{"formula": "SbI3Cl8", "sg": "P-1", "case": "point defect Se_{I} (next to 2 I), 16.7% Se", "xc": "DFT-LDA", "theoretical gap between filled and empty levels [eV]": 0.000}
{"formula": "Ba2V5O9", "sg": "P4/mmm", "xc": "DFT-LDA", "density of states within about 0.4 eV of the Fermi level [states/eV per atom]": 0.402}
{"formula": "HfTiPt2Se8", "sg": "C2", "case": "sheet, 2 layers", "xc": "rVV10", "cleavage energy [J/m²]": 0.42}
{"formula": "Mg4Hf2Zr2Cu3AgIn4", "sg": "Cmm2", "xc": "r2SCAN meta-GGA", "mean distance from Zr to its 14 nearest neighbours [Å]": 3.131}
{"formula": "ordered SrNi2Mg0.5Zn2.5", "sg": "Cmmm", "xc": "r2SCAN meta-GGA", "transverse speed of sound in a polycrystal [km/s]": 2.461, "elastic Debye temperature [K]": 318.5}
{"formula": "TiMnSb (11-20)", "sg": "P63/mmc", "case": "9.0 Å film", "xc": "DFT (PBEsol)", "remark": "doubtful", "density of states within about 0.2 eV of the Fermi level [states/eV per atom]": 0.830, "spin polarisation near the Fermi level [%]": -22.86, "largest spin moment on one atom [μB]": 3.218}
{"formula": "Yb2Pd2In", "sg": "P4/mbm", "case": "point defect Mg_{In}, 1 in 6", "xc": "r2SCAN meta-GGA", "remark": "doubtful: the average over energy may be far from the value at the Fermi level itself, and can even change the other way", "density of states within about 0.4 eV of the Fermi level [states/eV per atom]": 5.154}
{"formula": "Cs4Cu2SbBi", "sg": "Amm2", "xc": "MACE-MPA-0 (machine-learned potential)", "shear modulus (Hill average) [GPa]": 4.57, "Young's modulus (Hill average) [GPa]": 12.24, "Poisson's ratio (Hill average)": 0.339}
{"formula": "La5NiTe2 (010)", "sg": "Pbam", "case": "6.3 Å film", "xc": "r2SCAN meta-GGA", "mean distance to the nearest neighbour [Å]": 2.937, "distance between the film's outermost nuclei [Å]": 4.610, "shortest distance between two atoms [Å]": 2.574}
{"formula": "MgIr8", "sg": "I4/mmm", "xc": "HSE06 hybrid DFT", "theoretical band gap [eV]": 0.00}
{"formula": "InGa3Al4P8", "sg": "R3m", "case": "Ge substituting for Al (site 2 of 4), 1 in 12", "xc": "r2SCAN meta-GGA", "lattice constant a [Å]": 3.912, "lattice constant c [Å]": 76.32, "mean distance from the doped site to its 4 nearest neighbours [Å]": 2.413, "change in volume per atom [%]": 0.110}
{"formula": "CsRb2Ag3As2", "sg": "R-3m", "case": "point defect V_{As}^{0}, 32-atom cell", "xc": "r2SCAN meta-GGA", "remark": "doubtful", "theoretical widest gap near the Fermi level [eV]": 1.229}
{"formula": "Mg3Ga", "sg": "P-6m2", "xc": "DFT (PBEsol)", "volume [Å³ per atom]": 20.8}
{"formula": "Ta2AgF12", "sg": "P-1", "case": "sheet, 1 layer", "xc": "HSE12s", "theoretical band gap [eV]": 0.00}
{"formula": "Sc3Ni2Ga", "sg": "P4/mmm", "case": "(101) surface, 12.0 Å film", "xc": "optB86b-vdW", "remark": "doubtful: it includes the strain energy of another functional's geometry", "surface energy [J/m²]": 1.86}
{"formula": "CaSn2O4", "sg": "Imma", "case": "As substituting for Sn (2-fold site), 8.33% As", "xc": "DFT (PBEsol)", "remark": "doubtful", "theoretical widest gap near the Fermi level [eV]": 0.978}